Co₂Pd₅Pt₄ in P2/m; r2SCAN; D(EF) with spin-orbit interaction: 0.98 per eV per atom
Tl₂Zr₃S₆ in C2/m; r2SCAN; D(EF) with spin-orbit interaction: 0.39 per eV per atom
cubic antiperovskite Ba₃SnN; r2SCAN+rVV10; D(EF) with spin-orbit interaction: 1.28 per eV per atom
Pt₂CuAu in R3̄m; r2SCAN; D(EF) with spin-orbit interaction: 0.46 per eV per atom
Ta₄Nb₄Rh in I4/mmm; r2SCAN; D(EF) with spin-orbit interaction: 0.87 per eV per atom; E_coh (SOC): 6.94 eV atom⁻¹
La2MgSnC in P4/mmm; r2SCAN; D(EF) with spin-orbit interaction: 0.15 per eV per atom
TiCo₃Ir₂Al₂ in P4̄m2; r2SCAN; D(EF) with spin-orbit interaction: 0.29 per eV per atom; E_coh (SOC): 5.43 eV atom⁻¹
YMgZr₂Ir₄ in R3̄m; r2SCAN; D(EF) with spin-orbit interaction: 0.51 per eV per atom; E_coh (SOC): 6.10 eV atom⁻¹
ordered Pd₂Sb₀.₅P₀.₅ in Cmc2₁; r2SCAN; D(EF) with spin-orbit interaction: 0.31 per eV per atom
Sc2Bi in I4/mmm; r2SCAN; D(EF) with spin-orbit interaction: 0.70 per eV per atom
Sr₂Pt₃CuAl₄ in P4̄m2; r2SCAN; D(EF) with spin-orbit interaction: 0.48 per eV per atom
Sc₄HfIn₅ in P4/mmm; r2SCAN; D(EF) with spin-orbit interaction: 0.50 per eV per atom
Zr₁₀CrSb₄As in I422; r2SCAN; D(EF) with spin-orbit interaction: 0.71 per eV per atom
AgCuGe₂Te₄ in Fmm2; r2SCAN+rVV10; D(EF) with spin-orbit interaction: 0.20 per eV per atom
KHgPd₂F₈ in P1̄; r2SCAN; D(EF) with spin-orbit interaction: 0.20 per eV per atom
SrAu2Zn6 in P4/mmm; r2SCAN; D(EF) with spin-orbit interaction: 0.28 per eV per atom
Tl2CrPuS4 in P2/m; r2SCAN; D(EF) with spin-orbit interaction: 0.20 per eV per atom
Rh₁₃Ir₃ in Amm2; r2SCAN; D(EF) with spin-orbit interaction: 1.41 per eV per atom; E_coh (SOC): 5.44 eV atom⁻¹
Ca₂MgPt₄Zn₃ in P4̄m2; r2SCAN; D(EF) with spin-orbit interaction: 0.31 per eV per atom; E_coh (SOC): 3.84 eV atom⁻¹
NiTiTe2 in Cmce; r2SCAN+rVV10; D(EF) with spin-orbit interaction: 0.26 per eV per atom
SrPtAl₉ in P6₃/mmc; r2SCAN; D(EF) with spin-orbit interaction: 0.26 per eV per atom
AmScSb in P4/nmm; r2SCAN+rVV10; D(EF) with spin-orbit interaction: 0.79 per eV per atom
La6BiO12 in R-3; r2SCAN; D(EF) with spin-orbit interaction: 0.52 per eV per atom
YMgTl in P6̄2m; r2SCAN; D(EF) with spin-orbit interaction: 0.11 per eV per atom
Ti₂CoNiPt₂Al₂ in P4̄m2; r2SCAN; D(EF) with spin-orbit interaction: 0.44 per eV per atom; E_coh (SOC): 5.35 eV atom⁻¹
CrPd₁₅Sn₄ in P4/mmm; r2SCAN; D(EF) with spin-orbit interaction: 0.44 per eV per atom
Ca₄RhIr in C2/c; r2SCAN; D(EF) with spin-orbit interaction: 0.40 per eV per atom; E_coh (SOC): 3.65 eV atom⁻¹
La₂GeBi in Cmcm; r2SCAN+rVV10; D(EF) with spin-orbit interaction: 0.53 per eV per atom
HfZrPd₄Al₂ in P6̄m2; r2SCAN; D(EF) with spin-orbit interaction: 0.63 per eV per atom
MgIr3P2 in C2/m; r2SCAN; D(EF) with spin-orbit interaction: 0.25 per eV per atom; E_coh (SOC): 5.14 eV atom⁻¹
Ag₃Bi₃MnSe₈ in R3̄m; r2SCAN+rVV10; D(EF) with spin-orbit interaction: 0.35 per eV per atom
Au₅Bi₆ in C2/m; r2SCAN+rVV10; D(EF) with spin-orbit interaction: 0.39 per eV per atom